formula; symmetry; system; theory; result
ScGa2AlN4; P-42m, #111; external pressure of 16 GPa; GGA-PBEsol; "lattice constant a 4.470 Å; lattice constant c 4.386 Å; density 5.066 g/cm³; mean distance to the nearest neighbour 1.892 Å; shortest distance from Ga to its first shell of neighbours 1.916 Å; longest distance from Ga to its first shell of neighbours 1.916 Å"
Mo2CoNiP2; P-62m, #189; external pressure of 3 GPa; GGA-PBE; "lattice constant a 5.787 Å; lattice constant c 7.527 Å; density 8.476 g/cm³; mean distance to the nearest neighbour 2.277 Å; shortest distance from Ni to its first shell of neighbours 2.206 Å; longest distance from Ni to its first shell of neighbours 2.810 Å"
TaNiAl2; I4/mmm, #139; -; GGA-PBEsol; "lattice constant a 3.850 Å; lattice constant c 7.792 Å; density 8.443 g/cm³; mean distance to the nearest neighbour 2.722 Å"
Be3ZnO3Se; Pm; +1.5% uniaxial strain along [100]; GGA-PBEsol; "lattice constant a 5.233 Å; lattice constant b 3.128 Å; lattice constant c 5.362 Å; density 4.168 g/cm³; mean distance to the nearest neighbour 1.734 Å; shortest distance from Se to its first shell of neighbours 2.164 Å"